| Compound | Space group | System | Method | Remark | Result |
|---|---|---|---|---|---|
| bare W(110) surface | - | surface W atom (bonded to H and 10 W, and to C and Ga of the adsorbate; 0.1 Å above the adsorbate-free surface's top heavy atom) beside reacted GaMe3 (split into CH3Ga (on W) and 2 × CH3 (on W)), θ = 0.88 nm⁻² | RPBE ΔSCF on r2SCAN+rVV10 geometries | its lab check passed, but had no case like this; other products may be lower | core-level W 4f7/2 binding energy (from the Fermi level, calibrated to one measured line) 31.34 eV; core-level W 4f7/2 binding-energy shift (relative to the substrate's own line) -0.05 eV |
| diamond cubic Si | - | Te_Si–B_Si complex, charge +1, atom: Si with 3 Si at 2.35 Å and 1 Te at 2.63 Å, 2.6 Å from the defect | HSE06 ΔSCF on r2SCAN geometries | such values missed their lab check; one k-point can split like atoms by about 0.3 eV; the frozen core may make Si's shifts 10 to 20% too large | core-level Si 2p binding-energy shift (relative to the perfect crystal) 1.04 eV |
| transition state in the aqueous cleavage of the Si-C bond of Si(OH)2F-CH3 (a cluster model of a low-k organosilicate) by HF2⁻ | - | 3 further explicit waters, etchant at 1 mol/L, direct path with no adduct; at this point: Si-F forms, Si-C breaks and H transfer | ωB97M-V/SMD//B3LYP-D4 | - | Si-C Wiberg bond order (bond to the leaving group) 0.42; intrinsic atomic orbital charge on the central Si 1.93 e; intrinsic atomic orbital charge on the leaving C -0.88 e; Si-F Wiberg bond order (forming bond) 0.50 |
| dissociation of surface-bound cyclo[C(CH₂CH₃)CH₂CH₂CH₂CH] into cyclo[C(CH₂CH₃)CH₂CH₂CHCH]* and H* on RuAl(100) terminated by Al | - | - | harmonic transition-state theory on r2SCAN+rVV10//rev-vdW-DF2 | the same calculation in rev-vdW-DF2 missed its lab check on barriers | log10 of the forward rate constant in s⁻¹ (200 °C) 4.0; log10 of the forward rate constant in s⁻¹ (300 °C) 5.6; log10 of the forward rate constant in s⁻¹ (400 °C) 6.8; log10 of the backward rate constant in s⁻¹ (300 °C, per site at unit coverages) 5.8; log10 of the reaction probability per collision from the gas (300 °C) -5.5 |
| t-phase Hf₀.₅Zr₀.₅O₂ (P42/nmc) with 18.8% Bi (cation-site basis) and 4.69% compensating O vacancies (O-site basis) | - | zero pressure, one Hf₁₃Zr₁₃Bi₆O₆₁ SQS | DFT-r2SCAN | not checked against measurements; the tetragonal cell is distorted, and is tetragonal only on average | mean optical permittivity 5.15 |
| amorphous Si₃N₄ with 4.3 NH₂ and 4.3 NH per 100 Å² of surface | - | reaction [C4H10N]H* + RuO4 → [C4H10N]ORuO2(OH)* at a full inhibitor layer of butylamine (bound by BuNH2 → C4H11N*; 1.7 per nm²), 1.16 nm² surface unit cell | optB88-vdW//r2SCAN+rVV10 | not checked against measurements; its edge-sharing tetrahedra may be unusually reactive; its electronic state is in doubt; one patch of a glass that a learned potential made; the slab has a lower form | transition-state energy (relative to the separated reactants) -0.28 eV |
| adsorbed SiH₄ on Si-terminated C54-TiSi₂(111) | - | - | detailed balance with unit sticking on r2SCAN+rVV10//rev-vdW-DF2 | the same calculation in rev-vdW-DF2 missed its lab check on binding energies; a pose with a barely broken bond is lower; some starts fell apart, so it may be short-lived | log10 of the desorption rate constant in s⁻¹ (200 °C) 11.8; log10 of the desorption rate constant in s⁻¹ (300 °C) 11.9; log10 of the desorption rate constant in s⁻¹ (400 °C) 12.0 |
| one Na atom on substrate-free monolayer 1H-MoTe₂ with one vacant Mo site | - | - | r2SCAN+rVV10 | this method missed its lab check | binding energy (at its deepest site, against the free atom, positive if bound) 2.08 eV; energy relative to the free atom (at the transition state for passing through) -0.63 eV; energy relative to bulk Na (at its deepest site) -0.95 eV; energy relative to bulk Na (at the transition state for passing through) 0.50 eV; energy relative to an adatom on the pristine sheet (at its deepest site) -0.97 eV; energy relative to an adatom on the pristine sheet (at the transition state for passing through) 0.48 eV |
| isolated neutral Kr–Bi diatomic system | - | for the lowest state found, signed by the polarity of the bismuth end | scalar-relativistic r2SCAN | - | dipole moment (2.4 Å apart) -2.78 D; dipole moment (2.6 Å apart) -2.17 D; dipole moment (2.8 Å apart) -1.64 D; dipole moment (3 Å apart) -1.20 D; dipole moment (3.25 Å apart) -0.78 D; dipole moment (3.5 Å apart) -0.49 D |
| 4H-SiC | P63mc | P on Si's site next to a vacancy of C, 4H polytype, charge +2, spin 1/2, on the quasi-cubic site of C and the quasi-cubic site of Si, about C3v symmetry, nucleus: C with 4 Si at 1.85 to 1.90 Å, 4.87 Å from the atom with the most spin, mean of 3 alike | r2SCAN on HSE06 geometries | in a test radical the isotropic part was over 25% off the all-electron value | isotropic ¹³C hyperfine coupling a 16.0 MHz; axial ¹³C hyperfine coupling b (A∥ = a + 2b) 2.99 MHz |
| Ca-doped polar orthorhombic HfO₂ (Pca2₁) with Ca on 3.12% of cation sites and charge-compensating vacancies on 1.56% of O sites | - | biaxially strained (-1%) (111) film, single Hf₃₁CaO₆₃ SQS, coherent polarization reversal through the tetragonal structure | DFT-r2SCAN | the same calculation in r2SCAN+rVV10 missed its lab check; real films switch at far lower fields | intrinsic coercive field from the path's steepest slope (forward) 14.5 MV/cm; intrinsic coercive field from the path's steepest slope (backward) 12.0 MV/cm |
| WC | P-6m2 | Cl randomly substituted for C, C-site fraction 6%, overall site fraction 2.9/100 | DFT-PBEsol | - | density 15.6 g/cm³; volume change from the perfect crystal with as many sites (uncertain by 0.5 points or more) 2.1 % |
| c-In₂O₃ | - | P_O center, charge +1, atom: In with 4 O at 2.09 to 2.18 Å and 1 P at 2.34 Å, 2.3 Å from the defect | DFT-r2SCAN | - | Bader charge of In (ground state) 1.63 e; change in the Bader charge of In (from the perfect crystal) -0.30 e |
| pristine Ru(0001) | - | methoxo(methyl)bis(methylcyclopentadienyl)hafnium adsorbed on a full inhibitor layer of butanal (bound by butanal → C4H7O* + ½ H2; 3.8 per nm²), less one molecule per cell,, 1.57 nm² surface unit cell | transition-state theory on rev-vdW-DF2//r2SCAN+rVV10 | not checked against measurements; with estimated vibrations | Arrhenius activation energy of molecular desorption (250 °C) 0.80 eV; log10 of the rate constant of molecular desorption in s⁻¹ (150 °C) 9.1; log10 of the rate constant of molecular desorption in s⁻¹ (250 °C) 11.0; log10 of the rate constant of molecular desorption in s⁻¹ (350 °C) 12.2 |
| amorphous In-Ga oxide (In:Ga = 3:1) | - | In atom (bonded to 6 O; 3.47 Å from the defect) at interstitial H (charge +1; as a hydroxyl; nearest metals Ga at 2.4 Å, In at 2.5 Å, Ga at 2.5 Å, In at 2.5 Å and In at 2.6 Å) | HSE06 on r2SCAN geometries | such values missed their lab check, which had only other elements; a learned potential made the glass; the structure isn't a minimum in HSE06 | quadrupole coupling C_Q of ¹¹⁵In -164 MHz |
| As₂Se₃ | C2/m | Cu_As center, 4i Wyckoff site, 6 Se neighbours, mean distance 2.68 Å | r2SCAN+rVV10 | this charge state isn't settled | Bader charge of the Cu atom (defect charge 0) 0.57 e |